First-principles data

Within DFT-r2SCAN, orthorhombic Cu<sub>3</sub>Au<sub>2</sub>Zn<sub>3</sub> (Pmmm, orthorhombic) is found to have a plasma energy of 8.56 eV, an rms band velocity at the Fermi level of 11.9 ×10⁵ m/s, a figure of merit ρ<sub>0λ</sub> of 8.25 ×10⁻¹⁶ Ω m², a minimum plasma frequency of 8.40 eV, a largest intraband plasma frequency of 8.73 eV and a ρ × λ (best axis) of 8.11 ×10⁻¹⁶ Ω m². Within r²SCAN+U shifted to the HSE06 gap, YFe2CmO6 (Pmc21) is found to have a refractive index n along [100] at λ = 589 nm of 2.29, a RI at 589 nm (along b) of 2.32 and an index of refraction along c at a wavelength of 589 nm of 2.34. Within DFT-r2SCAN, tetragonal HfWMn<sub>2</sub> (P4/mmm, tetragonal) is found to have an unscreened intraband plasma energy of 4.27 eV, a smallest principal Drude plasma energy ħω_p of 4.20 eV, a lowest plasmon energy of 21.21 eV, a solar absorptivity of the opaque material of 43 %, a T<sub>vis</sub> of a 10 nm film of 11 % and a spectral width of the indefinite-permittivity range of 0.00 eV. Within r²SCAN+rVV10, Ba6PdP2 (C2/m) is found to have a Pugh's ductility index (B/G) of 2.21, a longitudinal sound velocity v<sub>L</sub> of 2.39 km s⁻¹, a transverse speed of sound of 1.27 km s⁻¹, an average sound velocity of 1.42 km s⁻¹, a characteristic Debye temperature Θ of 117 K and a minimal lattice thermal conductivity (k<sub>min</sub>) of 0.21 W/m-K. CaYNi2Al4 (Amm2) was studied in DFT-r2SCAN, where its plasma energy equals 4.01 eV, its rms band velocity at the Fermi level equals 4.66 ×10⁵ m/s, its figure of merit ρ<sub>0λ</sub> equals 15.4 ×10⁻¹⁶ Ω m², its minimum plasma frequency equals 3.51 eV, its largest intraband plasma frequency equals 4.79 eV and its ρ × λ (best axis) equals 11.8 ×10⁻¹⁶ Ω m². Within DFT-r2SCAN, orthorhombic MnPd<sub>5</sub>Pt<sub>2</sub> (Pbam, orthorhombic) is found to have a magnetic moment of 0.00 μ_B/atom. triclinic Cr<sub>2</sub>Ti<sub>3</sub>Sn(PO<sub>4</sub>)<sub>6</sub> (P1, triclinic) was studied in r²SCAN+U, where its electric field gradient (EFG) V<sub>zz</sub> at tin nuclei equals -5.65 ×10²¹ V/m² and its tin electric field gradient (EFG) asymmetry parameter equals 0.50. Within r²SCAN+U, double perovskite Ca2FeWO6 (P21/c) is found to have an antiferromagnetic ordering temperature of 18 K, a T<sub>MFA</sub> of 25 K, a Weiss temperature of -30 K, a magnon band width of 3.6 meV, a maximum spin wave speed c<sub>max</sub> of 2.4 km s⁻¹ and a velocity of the slowest spin waves of 2.0 km s⁻¹. NaAgZn2F6 (C2/c) was studied in DFT-HSE06, where its calculated energy gap equals 4.26 eV. monoclinic Na<sub>2</sub>CaMgF<sub>6</sub> (P2<sub>1</sub>/c, monoclinic) was studied in DFT-r2SCAN, where its energy offset between the first and second valence bands equals 0.00 eV. Within DFT-r2SCAN, tetragonal Ti<sub>2</sub>MoZn (P4/mmm, tetragonal) is found to have a L* of 81, a CIELAB a* of -1, a CIE 1976 b* coordinate of 0.00 and a C* value in CIELAB color space of 1. Cs2VTeSe2 (C2/m) was studied in DFT-HSE06, where its calculated energy gap equals 1.98 eV.